1. (001) Na2Cd12Se2S13 surface (P1): r²SCAN+rVV10 surface energy 0.2 J/m²
2. CoTi2WN5 (P-1): r2SCAN meta-GGA net magnetic moment 0.0 μB per atom
3. Pb2InGaTe5 (I4/mcm): the learned potential PET-MAD, at its own relaxed structure and not DFT's volume in a learned potential, at its own relaxed structure 33.21 Å³ per atom, formation energy in a learned potential, at its own relaxed structures -0.367 eV per atom, energy above rivals in a learned potential, at its own relaxed structures 121 meV per atom
4. Hf3Si8 (Pmn21), spin polarization neglected: r2SCAN meta-GGA volume 18 Å³ per atom
5. ordered inverse spinel Mg2VO4 (P4122): r2SCAN meta-GGA formation energy -2.9 eV per atom
6. K8Sr2W4ReO20(AsO4) (P1): HSE06 hybrid DFT volume 20 Å³ per atom
7. Ti2O3 (Cc): r²SCAN+U largest altermagnetic splitting 0.08 eV, mean altermagnetic splitting 0.018 eV, lead of the best altermagnetic order over the best other 5.0 meV per magnetic atom
8. LiSc2Cr3O6(CO3)2 (R-3): r2SCAN meta-GGA (remark: the magnetic order is undecided) net magnetic moment 0.1 μB per atom
9. YAl3N4 (Cmc21): r2SCAN meta-GGA density 4.02 g/cm³, energy above competing phases 124 meV/atom, cohesive energy 5.85 eV/atom
10. Mg2Cd3S5 (Imm2): r2SCAN meta-GGA formation energy -1.1 eV per atom
11. (021) Sr2FeRuO6 surface (C2/m): r2SCAN meta-GGA (remark: may be polar) surface energy 1.3 J/m²
12. CaSnNbN3 (Cc): r2SCAN meta-GGA density 4.82 g/cm³, cohesive energy 5.12 eV/atom
13. Cr2Mn2Ir3Pt (P-4m2): r2SCAN meta-GGA bulk modulus 202 GPa
14. TiVO2 (P63/mmc): HSE06 hybrid DFT computed band gap 1.6 eV
15. Fe3Co3Si2 (R3m): r2SCAN meta-GGA density 7.66 g/cm³, energy above competing phases -2 meV/atom, cohesive energy 5.07 eV/atom, states at Fermi level 0.18 per eV per atom
16. Mg2WSe5 (P1): r²SCAN+rVV10 net magnetic moment 0.0 μB per atom
17. (011) ScRhIr5SnB surface (Imm2): r2SCAN meta-GGA surface energy 2.2 J/m²
18. Sc3VFe5 (C2/c): r2SCAN meta-GGA shear modulus 66 GPa, Young's modulus 165 GPa
19. Be4P2S (I-4m2), (101) surface: r²SCAN+rVV10 surface energy 0.9 J/m²
20. Al2BiSb (Pna21): r²SCAN+rVV10 net magnetic moment 0.0 μB per atom
21. CsK2NaGe2Si2 (Pnma): HSE06 hybrid DFT computed least direct gap 1.94 eV, computed band gap with spin-orbit coupling 1.92 eV
22. CuMgOF2 (P63/mmc): r2SCAN meta-GGA formation energy -2.4 eV per atom
23. ZrMo2O6 (P-31m): r2SCAN meta-GGA (remark: the magnetic order is undecided) net magnetic moment 0.0 μB per atom
24. NaMn3CrTe5 (Ama2): r2SCAN meta-GGA largest atomic moment 4.36 μB, magnetisation 0.00 T, lead of parallel spins over the best other order -53 meV per magnetic atom